With r²SCAN, we obtain for B$_{5}$N$_{4}$Sb [Imm2] a cell volume per atom of 8.1 Å³/atom.